Computed values

Crystal	Case	Theory	Remark	Initial-state Ga 1s binding-energy shift (relative to its element's mean in the defect-free film) [eV]	Initial-state Ga 1s binding-energy shift (relative to the same atom without the defect) [eV]
amorphous InGaZnO4 of low density (5.24 g/cm³)	Ga atom (bonded to 3 O and 1 H; to 4 O without the defect; 1.74 Å from the defect) at an O vacancy holding two H (charge +2; as one H on metal and a hydroxyl; the missing O was bonded to 2 Ga and 2 Zn; nearest metals Ga at 1.8 Å, Ga at 1.9 Å, Zn at 2.6 Å, Zn at 3.4 Å and Zn at 3.6 Å)	r²SCAN	not checked against measurements; a learned potential made the glass; includes a lasting rearrangement of the glass; without the cell's charged background, about 0.2 eV higher per unit of positive charge; with the core hole its sign may differ	0.57	0.43
non-crystalline Ga2O3	Ga atom (bonded to 5 O; 3.79 Å from the defect) at an O vacancy (charge +2; the missing O was bonded to 3 Ga; nearest metals Ga at 2.2 Å, Ga at 2.4 Å, Ga at 2.7 Å, Ga at 3.4 Å and Ga at 3.5 Å)	r²SCAN	not checked against measurements; a learned potential made the glass; without the cell's charged background, about 0.2 eV higher per unit of positive charge; with the core hole its sign may differ	0.17	0.19
In-Ga-O in the amorphous phase (In:Ga at. ratio 1:1)	Ga atom (bonded to 4 O; 3.48 Å from the defect) at an O vacancy holding one H (charge -1; as H on metal; the missing O was bonded to 3 In; nearest metals In at 1.7 Å, In at 1.9 Å, In at 2.4 Å, Ga at 3.4 Å and In at 3.4 Å)	r²SCAN	not checked against measurements; a learned potential made the glass; metals trap two of the electrons, and in HSE06 such forms are almost never as stable as charge +1; without the cell's charged background, about 0.2 eV higher per unit of positive charge; with the core hole its sign may differ	-0.18	0.00